{"compound": "Ba4Sr", "space_group": "I4/m", "system": "(100) surface, 16.2 Å film", "method": "DFT-PBE", "calculated band-gap energy [eV]": 0.00}
{"compound": "GeSiC2", "space_group": "P3m1", "system": "neutral C-on-Si antisite (site 2 of 2), 32-atom cell", "method": "hybrid DFT (HSE06)", "calculated widest band gap in the vicinity of the Fermi level [eV]": 2.039, "calculated highest occupied to lowest unoccupied eigenvalue gap [eV]": 2.039}
{"compound": "Cr2ICl2Br3", "system": "sheet", "method": "DFT (LDA)", "remark": "doubtful", "EA [eV]": 4.87}
{"compound": "InGaAs2", "space_group": "#156", "system": "neutral As interstitial (As_i), 36-atom supercell, referenced to the pure elements", "method": "DFT (r2SCAN)", "defect formation enthalpy ΔH_f [eV]": 2.41}